VWNi2 (R-3m) by r²SCAN (remark: the magnetic order is undecided) => largest atomic moment 0.57 μB, magnetisation 0.00 T, size of the spin polarisation at Fermi level 0.00 %, lead of parallel spins over the best other order -1 meV per magnetic atom
VSn<sub>2</sub>O<sub>4</sub>F (P2<sub>1</sub>) by r²SCAN+rVV10 => largest atomic moment 1.45 μB, magnetisation 0.00 T, lead of parallel spins over the best other order -3 meV per magnetic atom
Cr<sub>3</sub>NiO<sub>6</sub> (R3) by r²SCAN+U => largest atomic moment 2.36 μB, magnetisation 0.00 T, lead of parallel spins over the best other order -17 meV per magnetic atom
Cu2GeO5 (P1) by r²SCAN => largest atomic moment 0.69 μB, magnetisation 0.00 T, size of the spin polarisation at Fermi level 0.00 %, lead of parallel spins over the best other order -41 meV per magnetic atom
Be<sub>11</sub>Fe<sub>6</sub>Ce<sub>2</sub> (R-3m) by r²SCAN => largest atomic moment 2.35 μB, magnetisation 0.00 T, size of the spin polarisation at Fermi level 0.00 %
Mn<sub>2</sub>BaSbP (I4mm) by r²SCANh => largest atomic moment 4.11 μB, magnetisation 0.00 T
PuPaBiO<sub>6</sub> (C2/m) by HSE06 => largest atomic moment 3.65 μB, magnetisation 0.00 T, lead of parallel spins over the best other order -8 meV per magnetic atom
Fe<sub>17</sub>Cs<sub>13</sub>O<sub>32</sub> (I-4) by r²SCAN+U => largest atomic moment 3.88 μB, magnetisation 0.05 T, lead of parallel spins over the best other order -325 meV per magnetic atom
NiVC (Pma2) by r²SCAN (remark: the magnetic order is undecided) => largest atomic moment 0.81 μB, magnetisation 0.20 T, size of the spin polarisation at Fermi level 44 %, lead of parallel spins over the best other order 0.0 meV per magnetic atom
Al<sub>9</sub>Mn<sub>2</sub> (Amm2) by r²SCAN => largest atomic moment 2.58 μB, magnetisation 0.00 T, size of the spin polarisation at Fermi level 0.00 %
PtNiCo<sub>2</sub> (Ama2) by r²SCAN => largest atomic moment 2.13 μB, magnetisation 1.26 T, size of the spin polarisation at Fermi level 63 %, lead of parallel spins over the best other order 89 meV per magnetic atom
InZn<sub>2</sub>Co (Cmmm) by r²SCAN => largest atomic moment 1.33 μB, magnetisation 0.17 T, size of the spin polarisation at Fermi level 95 %, lead of parallel spins over the best other order 11 meV per magnetic atom
CrSi<sub>3</sub> (Pmma) by r²SCAN (remark: the magnetic order is undecided) => largest atomic moment 1.36 μB, magnetisation 0.00 T, size of the spin polarisation at Fermi level 0.00 %, lead of parallel spins over the best other order -2 meV per magnetic atom
CoThCl6 (C2/c) by r²SCAN+U (remark: the magnetic order is undecided) => largest atomic moment 2.68 μB, magnetisation 0.17 T, lead of parallel spins over the best other order 0.0 meV per magnetic atom
Cu<sub>3</sub>Nd<sub>2</sub>Ca<sub>2</sub>O<sub>8</sub> (I4/mmm) by r²SCAN (remark: 4f moments left out) => largest atomic moment 0.49 μB, magnetisation 0.00 T, lead of parallel spins over the best other order -63 meV per magnetic atom
Sr3PtN2S2 (Cm) by r²SCAN => largest atomic moment 0.32 μB, magnetisation 0.01 T, size of the spin polarisation at Fermi level 5 %, lead of parallel spins over the best other order 9 meV per magnetic atom